Q: What does r2SCAN+rVV10 give for Zn(H2PO4)2·2H2O (P21/c)?
A: The m_e* is 0.49 m0.

Task: estimate the r2SCAN+U+rVV10 result for monoclinic MnSb2F8 (No. 12).
Answer: Sb NQCC (absolute value) 406 MHz and position of the highest-frequency peak in the antimony NQR spectrum 121 MHz

Task: estimate the r²SCAN result for Co2IrSb6 (P-31m).
Answer: ħω_p 3.13 eV, v_F,rms 4.20 ×10⁵ m/s, λ × ρ_0 21.9 ×10⁻¹⁶ Ω m², minimum plasma frequency 3.06 eV, largest principal value of ω_p 3.28 eV and ρλ product along the best axis 19.0 ×10⁻¹⁶ Ω m²

Q: What does r²SCAN give for tetragonal NpPa2PbO8 (No. 119)?
A: The hull distance is 29 meV per atom, the atomization energy per atom is 6.93 eV per atom, the density is 10.47 g/cm3 and the ΔH_f (incl. SOC) is -3.363 eV per atom.

Task: estimate the r²SCAN result for rhombohedral Al2Zn3 (No. 166) (remark: metallic, and in good metals electrons carry most of the heat).
Answer: Pugh's ratio B/G 2.43, longitudinal wave speed c_L 4.94 km/s, S-wave velocity V_S 2.55 km/s, v_m 2.85 km/s, Debye temperature 344 K and κ_min 0.91 W/mK

Task: estimate the r2SCAN+U shifted to the HSE06 gap result for orthorhombic NiAgCsF5 (No. 74).
Answer: static index of refraction (electronic only) 1.74, electronic dielectric constant 3.03, RI at 589 nm 1.97, long-wavelength Δn 0.201, birefringence at a wavelength of 589 nm 0.335 and energy at which direct absorption first reaches 1 per micrometre 2.19 eV

Q: What does r²SCAN give for tetragonal CuAgAsS4 (No. 82)?
A: The net magnetic moment μ is 0.12 μB/atom.

Task: estimate the r2SCAN+rVV10 result for rhombohedral La8NTe3S3 (No. 166).
Answer: principal EFG component V_zz at the S site -0.92 ×10²¹ V/m², η of the EFG at S 0.30, S NQCC (absolute value) 1.54 MHz and position of the highest-frequency peak in the sulfur NQR spectrum 0.782 MHz